First-principles data

According to r2SCAN+rVV10, TlInO₂Br₂ (space group P2/c) has a calculated band-gap energy of 1.62 eV.
At the PET-MAD, by classical dynamics level, Zn2B3O6 (space group I-43m) (element: Zn, temperature: 1200, vacancies: 2) (remark: an upper limit) shows a log10 Zn self-diffusivity (or upper limit) in MD simulations with a universal machine-learned force field at T = 1200 K and 2% Zn-site vacancy concentration of -7.53 cm²/s and a log₁₀ σ_Zn (ionic, 1200 K, 2% of Zn sites vacant, universal-potential MD, value or upper limit) of -2.45 S/cm.
At the DFT (r2SCAN) level, Th₂O₂Te (space group I4/mmm) shows a largest local moment of 0.03 μB, a saturation magnetization of 0.04 T, a Fermi-level spin polarization magnitude of 61 % and an energy advantage of parallel spin alignment over the best alternative arrangement of 7.3 meV per magnetic atom.
At the RPBE level, Cu(111) with a lattice strain of +2% (400 °C, 100 Pa) (remark: counted from water less hydrogen) shows a ΔE_O of 0.95 eV.
At the optB86b-vdW level, ZrTeSe (space group P3m1) shows a crystal density of 5.97 g/cm³, an energy above the convex hull of competing phases of 2 meV atom⁻¹ and a total density of states (TDOS) at EF of 0.23 per eV per atom.
According to DFT (r2SCAN), CTGS (Ca₃Ga₃TaSi₂O₁₄) has a calculated band-gap energy of 4.76 eV.
According to r2SCAN+rVV10, 2H-PbI₂(0001) has a semilocal IP of 6.38 eV and an electron affinity χ from a semilocal functional of 3.80 eV.
According to PBEsol, Si: the Si(001) surface with 3 Al and 1 O added, structure a3e9b5 has an energy difference ΔE with respect to the starting configuration of -0.57 eV.
According to DFT (r2SCAN), MgPoO₃ (space group R3̄) has a heat of formation of -1.75 eV atom⁻¹.
At the DFT (r2SCAN) level, Li₂Zn₂(CO₃)₃ (space group C2) shows a volume per atom of 9.4 Å³ per atom.
According to DFT (PBE), Ba₂MgAl₄Si (space group P4mm) has an energy above the convex hull of competing phases of 7 meV atom⁻¹.
According to DFT (r2SCAN), SmSF (space group P4/nmm) has an area-averaged γ of the equilibrium crystal shape (ECS) of 0.76 J m⁻², a surface area fraction of the dominant form on the equilibrium crystal shape of 36 %, a flatness of the Wulff polyhedron of 1.35, an elongation of the Wulff polyhedron of 1, an ECS sphericity of 0.90 and a nanoparticle formation energy (size 5 nm) of -3.269 eV atom⁻¹.
At the DFT (r2SCAN) level, O in an interstitial position (Oᵢ) in Hf₃Nb₃Sn₂ (space group R32) shows an Eb of one added O atom of 4.09 eV, a volume occupied by a single inserted O atom of 11.4 Å³ and an O-induced change in net cell magnetic moment (one atom added) of 0.84 μB.
At the r2SCAN+rVV10 level, CsTiPt₅Pb₂ (space group P4/mmm) shows a net magnetization of 0.00 μB/atom.
At the r2SCAN+rVV10 level, the (101) surface of WGe2 (space group I4/mmm) shows a work function φ of 4.99 eV.
According to HSE06 multiphonon and radiative capture in SRH statistics, Sr in Ga₁₉In₁₇N₃₆ (600 nm thick, doping 1E17 cm-3) has a log10 of the Shockley–Read–Hall lifetime of -9.23 s.